Calculated properties

Calculations on Er2V17B3 (R-3m) with DFT (PBE) yield a lattice constant a of 9.056 Å and a lattice constant c of 13.50 Å. Calculations on LiGdOS (P4/nmm) with DFT (PBE) yield a lattice constant a of 3.880 Å, a lattice constant c of 8.623 Å, a density of 5.432 g/cm³, a mean distance to the nearest neighbour of 2.349 Å, a shortest distance from S to its first shell of neighbours of 2.429 Å and a longest distance from S to its first shell of neighbours of 2.429 Å. Calculations on SrSc2ZrO6 (R32) with DFT (PBE) yield a lattice constant a of 5.682 Å, a lattice constant c of 14.00 Å, a density of 4.642 g/cm³ and a mean distance to the nearest neighbour of 2.058 Å. With DFT (PBEsol), we obtain for Hg2SeTe (P3m1) (-1.2% axial strain in the [11-20] direction) a lattice constant a of 4.485 Å, a lattice constant c of 7.354 Å, a density of 7.951 g/cm³, a mean distance to the nearest neighbour of 2.697 Å, a shortest distance from Te to its first shell of neighbours of 2.789 Å and a longest distance from Te to its first shell of neighbours of 2.830 Å. Calculations on Hf2ZrNbO8 (P-4m2) with DFT (PBEsol) yield a lattice constant a of 3.556 Å, a lattice constant c of 10.19 Å, a density of 8.622 g/cm³, a mean distance to the nearest neighbour of 2.057 Å, a shortest distance from Zr to its first shell of neighbours of 2.071 Å and a longest distance from Zr to its first shell of neighbours of 2.071 Å. With DFT (PBE), we obtain for FePtNi2 (P-6m2) (-2.4% uniaxial strain along [1-100]) a lattice constant a of 2.595 Å, a lattice constant c of 8.419 Å, a density of 12.24 g/cm³, a mean distance to the nearest neighbour of 2.507 Å, a shortest distance from Fe to its first shell of neighbours of 2.478 Å and a longest distance from Fe to its first shell of neighbours of 2.664 Å. Calculations on RbCa2V3O10 (P4/mmm) with PBE+U yield a lattice constant a of 3.743 Å and a lattice constant c of 14.67 Å. With DFT (PBEsol), we obtain for Ta3CN2 (Amm2) a lattice constant a of 5.821 Å, a lattice constant b of 8.996 Å, a lattice constant c of 5.250 Å, a density of 14.08 g/cm³, a mean distance to the nearest neighbour of 2.081 Å and a shortest distance from N to its first shell of neighbours of 2.034 Å. With r2SCAN meta-GGA, we obtain for Ta2WMoC4 (Amm2) (under biaxial strain of +3% in the (010) plane) a lattice constant a of 3.061 Å, a lattice constant b of 5.647 Å, a lattice constant c of 10.62 Å, a density of 12.47 g/cm³, a mean distance to the nearest neighbour of 2.226 Å and a shortest distance from C to its first shell of neighbours of 2.215 Å. Calculations on Cd2SeTe (P3m1) with DFT (PBEsol) yield a lattice constant a of 4.448 Å, a lattice constant c of 7.279 Å, a density of 5.745 g/cm³ and a mean distance to the nearest neighbour of 2.683 Å. With DFT (PBE), we obtain for CoNiSi4 (I4_1/amd) (+0.8% axial strain in the [110] direction) a lattice constant a of 5.411 Å, a lattice constant c of 10.68 Å, a density of 4.887 g/cm³, a mean distance to the nearest neighbour of 2.321 Å, a shortest distance from Si to its first shell of neighbours of 2.317 Å and a longest distance from Si to its first shell of neighbours of 2.348 Å. With r2SCAN meta-GGA, we obtain for Ti3Nb3C4 (P-3m1) (2.5 GPa) a lattice constant a of 3.090 Å, a lattice constant c of 15.31 Å, a density of 6.168 g/cm³, a mean distance to the nearest neighbour of 2.130 Å, a shortest distance from Ti to its first shell of neighbours of 2.072 Å and a longest distance from Ti to its first shell of neighbours of 2.202 Å.